Calculated properties

Formula, Symmetry, System, Method, Remark, Result
tetragonal ordered BeSe0.5S0.5, "I-42d, #122", Li substituting for Be (Li_Be), r2SCAN with HSE06 band edges, further charges may be stable, trap level E_t − E_v (0/-1) 0.67 eV; trap depth E_c − E_t (0/-1) 3.02 eV
cubic ordered Ga0.875Al0.125P, "F-43m, #216", "vacant P site (Va_P), site 16e at 0.88 0.88 0.88", r2SCAN with HSE06 band edges, further charges may be stable, trap level E_t − E_v (-1/-3) 1.72 eV; trap depth E_c − E_t (-1/-3) 0.55 eV
Ag2HgSnTe2S2, C2, N on S's site, r2SCAN+rVV10 with HSE06 band edges, -, trap level E_t − E_v (0/-1) 0.11 eV; trap depth E_c − E_t (0/-1) 0.54 eV
orthorhombic CsHgLiS2, "Cmme, #67", H interstitial (H_i), r2SCAN+rVV10 with HSE06 band edges, further charges may be stable, trap level E_t − E_v (+1/-1) 2.30 eV; trap depth E_c − E_t (+1/-1) 1.19 eV
monoclinic Ga2O3, -, N–Zn complex (N_O–Zn_Ga), HSE06, -, trap level E_t − E_v (+3/+2) 1.28 eV; trap depth E_c − E_t (+3/+2) 2.90 eV; trap level E_t − E_v (0/-1) 2.19 eV; trap depth E_c − E_t (0/-1) 2.00 eV; trap level E_t − E_v (-1/-2) 3.14 eV; trap depth E_c − E_t (-1/-2) 1.05 eV
rhombohedral B15BaK7O30Y2, "R32, #155", vacant O site (Va_O), DD-RSH-CAM, further charges may be stable, trap level E_t − E_v (+2/0) 5.11 eV; trap depth E_c − E_t (+2/0) 3.96 eV
trigonal ordered In0.25Ga0.75N, "P3m1, #156", H interstitial (H_i), HSE06, -, trap level E_t − E_v (+1/0) 1.84 eV; trap depth E_c − E_t (+1/0) 0.02 eV
tetragonal CaCuN, "P42/mmc, #131", La substituting for Ca (La_Ca), HSE06, further charges may be stable, trap level E_t − E_v (+1/0) 1.37 eV; trap depth E_c − E_t (+1/0) 0.01 eV
defect chalcopyrite HgAl2Se4, I-4, Hg vacancy, HSE06, further charges may be stable, trap level E_t − E_v (+2/0) 0.78 eV; trap depth E_c − E_t (+2/0) 1.63 eV; trap level E_t − E_v (0/-1) 0.89 eV; trap depth E_c − E_t (0/-1) 1.52 eV; trap level E_t − E_v (-1/-2) 1.01 eV; trap depth E_c − E_t (-1/-2) 1.40 eV
ZB InP, -, C–vacancy complex (C_P–Va_P), HSE06, -, trap level E_t − E_v (+2/0) 0.51 eV; trap depth E_c − E_t (+2/0) 0.85 eV
tetragonal GaIr2Nb2Sb, "I-42d, #122", C substituting for Sb (C_Sb), r2SCAN with HSE06 band edges, -, trap level E_t − E_v (0/-1) 0.01 eV; trap depth E_c − E_t (0/-1) 0.97 eV
cubic ordered Cd0.125Zn0.875Se, "F-43m, #216", "vacant Se site (Va_Se), site 16e at 0.87 0.87 0.87", r2SCAN with HSE06 band edges, further charges may be stable, trap level E_t − E_v (+2/0) 1.01 eV; trap depth E_c − E_t (+2/0) 1.21 eV
monoclinic HfO2, "P21/c, #14", Al–Cu complex (Al_Hf–Cu_i), r2SCAN, -, trap level E_t − E_v (+3/+2) -0.34 eV; trap level E_t − E_v (+2/+1) 0.64 eV; trap level E_t − E_v (+1/0) 2.09 eV; trap level E_t − E_v (0/-2) 4.40 eV
O'-form O5P2, -, "N substituting for O (N_O), site 4c at 0.23 0.25 0.01", DD-RSH-CAM, -, trap level E_t − E_v (0/-1) 3.75 eV; trap depth E_c − E_t (0/-1) 6.48 eV
triclinic O3SiSr, "P-1, #2", O interstitial (O_i), r2SCAN with HSE06 band edges, -, trap level E_t − E_v (+1/0) 0.80 eV; trap depth E_c − E_t (+1/0) 5.39 eV; trap level E_t − E_v (0/-1) 2.71 eV; trap depth E_c − E_t (0/-1) 3.49 eV; trap level E_t − E_v (-1/-2) 3.16 eV; trap depth E_c − E_t (-1/-2) 3.03 eV
monoclinic CaGa2O4, -, "vacant O site (Va_O), site 4e at 0.03 0.53 0.82", r2SCAN with HSE06 band edges, further charges may be stable, trap level E_t − E_v (+2/0) 2.71 eV; trap depth E_c − E_t (+2/0) 2.17 eV